Simulation summary

With PET-MAD-S 1.6 (machine-learned potential), we obtain for a neutral Te-on-Cd antisite (site 4 of 6) in Cd2STe (P3m1) (36-atom cell, from the pure elements) an E_form of 2.5 eV.
With DFT-PBEsol, we obtain for the (110) surface of MnCo5 (P4/mmm) (6.9 Å film) a spin polarization near the Fermi level of -46.86 % and a largest single-site spin moment (m_max) of 3.673 μB.